When AuRuP₂O₈ in P1̄, #2 is calculated with r2SCAN, the cell volume per atom is 13 Å³ per atom.